Calculations on ZrTiGe (#189) with r2SCAN yield a zirconium electric field gradient (Vzz) of -2.64 ×10²¹ V/m², a ηQ(Zr) of 0.70, an absolute value of eQV_zz/h at the zirconium nucleus of 11.2 MHz, a max. NQR freq. (Zr) of 3.13 MHz, a titanium electric field gradient (Vzz) of 1.79 ×10²¹ V/m² and a ηQ(Ti) of 0.74.

Calculations on Cs2LiRhI6 (P-3m1) with r2SCAN+rVV10 yield a cesium electric field gradient (Vzz) of 4.03 ×10²¹ V/m², a ηQ(Cs) of 0.00, an absolute value of eQV_zz/h at the cesium nucleus of 0.334 MHz, a max. NQR freq. (Cs) of 0.072 MHz, a lithium electric field gradient (Vzz) of 0.018 ×10²¹ V/m² and a ηQ(Li) of 0.00.

Calculations on Fr2PoBr2Cl4 (#139) with r2SCAN+rVV10 shifted to the HSE06 gap yield a real part of the refractive index at 589 nm with the electric field perpendicular to c of 2.03 and a RI at 589 nm (along c) of 2.19.

Calculations on ordered AgI0.25Cl0.75 (#121) with HSE06 yield a theoretical energy band gap of 2.6 eV.

With r2SCAN+rVV10 shifted to the HSE06 gap, we obtain for ordered Cs0.5Rb0.5ZnAs (#164) a real part of the refractive index at 589 nm with the electric field perpendicular to c of 3.47 and a RI at 589 nm (along c) of 2.44.

Calculations on ZnAl2Se4 (#6) with r2SCAN+rVV10 yield a zinc electric field gradient (Vzz) of 3.28 ×10²¹ V/m², a ηQ(Zn) of 0.47, an absolute value of eQV_zz/h at the zinc nucleus of 9.68 MHz and a max. NQR freq. (Zn) of 2.79 MHz.

Calculations on Au3Cd5 (I4/mcm) with r2SCAN yield a colour parameter L* of 92, a redness (a*) of 0.00, a CIE b* of 1 and a CIE 1976 a,b chroma of 1.

With r2SCAN+U+rVV10, we obtain for K3Na3CrBr8 (#12) an E_VBM − E_VBM(opposite spin) of 1.77 eV and an onset of opposite-spin states above the bottom of the conduction band of 1.81 eV.

Calculations on In2TeSe2 (#109) with r2SCAN+rVV10 yield a ratio of bulk modulus to shear modulus of 1.58, a longitudinal sound velocity of 2.57 km/s, a sound velocity vT (shear mode) of 1.51 km/s, a Debye velocity of 1.67 km/s, a θ_Debye of 154 K and a minimum lattice thermal conductivity of 0.30 W/m-K.

Calculations on CsTmSiS4 (#19) with r2SCAN+rVV10 yield a mean Bader basin volume V_Bader of Cs of 37.9 Å^3, a mean Bader basin volume V_Bader of Tm of 14.6 Å^3, a mean Bader basin volume V_Bader of Si of 5.3 Å^3 and a mean Bader basin volume V_Bader of S of 30.9 Å^3.

Calculations on TiTa4B6 (#65) with r2SCAN yield a N_3d(EF) of Ti in states/(eV·Ti atom) of 0.41, a N_5d(EF) of Ta in states/(eV·Ta atom) of 0.32 and a N_2p(EF) of B in states/(eV·B atom) of 0.045.

With r2SCAN, we obtain for Nb4Pd (C2/m) an Im ε_inter at ħω = 0.5 eV of 127, an Im ε_inter at ħω = 0.75 eV of 100, an Im ε_inter at ħω = 1 eV of 74, an Im ε_inter at ħω = 1.25 eV of 49, an Im ε_inter at ħω = 1.5 eV of 43 and an Im ε_inter at ħω = 2 eV of 30.

With r2SCAN, we obtain for SrZn2Ge2 (#139) a mean Bader charge on strontium atoms of 1.40 e, a mean Bader charge on zinc atoms of 0.12 e and a mean Bader charge on germanium atoms of -0.82 e.

Calculations on Sc5Au2Sb (#140) with r2SCAN yield an occupation n_5p per Sb atom of 4.1 and a centre of gravity of the occupied Sb 5p states with respect to the Fermi energy of -3.21 eV.

Calculations on KTl2S2 (R-3m) with r2SCAN+rVV10 yield a shortest Tl–S distance of 2.76 angstrom and a shortest K–S distance of 3.16 angstrom.

Calculations on V2CrPd (#123) with r2SCAN yield a vanadium electric field gradient (Vzz) of 1.33 ×10²¹ V/m², a ηQ(V) of 0.00, an absolute value of eQV_zz/h at the vanadium nucleus of 1.68 MHz, a max. NQR freq. (V) of 0.359 MHz, a chromium electric field gradient (Vzz) of 2.26 ×10²¹ V/m² and a ηQ(Cr) of 0.00.